Computed values

SrCaNF in R3m, Br substituting for F, 1 in 13 / TM / theoretical largest spacing between adjacent energy levels near the Fermi level 1.559 eV / theoretical gap between the highest occupied and lowest unoccupied levels 1.559 eV
Co2NiAgAl4 (100) in Cmmm, 6.0 Å film / HSE (remark: doubtful: it includes the strain energy of another functional's geometry) / surface energy 1.76 J/m2
Sc2FePt (110) in P4/mmm, 6.7 Å film / GGA-PBEsol / surface energy 1.89 J/m2
TaSi2 in P3_212, tantalum-site lead, 1 in 9 / HSE / DOS near E_F (about ±0.4 eV) 0.249 states/eV per atom